DFT results

Formula	Symmetry	Case	Method	r2SCAN E$_{ads}$(NH$_3$, molecular) [eV]
TiTaC$_2$(10$\bar{1}$4) surface	R$\bar{3}$m	-	r²SCAN	-0.85
BeZnSi2As4	I-4	(100) surface	r²SCAN	-1.28
ScNi$_3$Ga$_2$(10$\bar{1}$4) surface	P6$_3$/mmc	-	r²SCAN	-1.21
La$_9$As$_5$O$_5$(001) surface	P4/n	-	r²SCAN	-0.71
Nd$_4$GeS$_3$(100) surface	I4/mmm	-	r²SCAN	-0.80
BaCu2Ga3	Cmcm	(110) surface	r²SCAN	-0.65
Ni$_2$TaAl(110) surface	Fm$\bar{3}$m	-	r²SCAN	-1.48
CeFeB4	Pbam	(211) surface	r²SCAN	-0.85
antiperovskite La3AlN	Pm-3m	(100) surface	r²SCAN	-0.66
ThGeTe(001) surface	I4/mmm	-	r²SCAN	-0.79
Ca$_3$GaO(100) surface	Pm$\bar{3}$m	-	r²SCAN	-0.61
TiCoSi(101) surface	Pnma	-	r²SCAN	-1.28
LiYSc2Te4	I4/mmm	(100) surface	r²SCAN	-1.08
ZrBi	Cmcm	(010) surface	r²SCAN	-1.27
TbCoSi2	Cmcm	(110) surface	r²SCAN	-1.05
Sc$_3$Se$_3$S(100) surface	I4$_1$32	-	r²SCAN	-1.11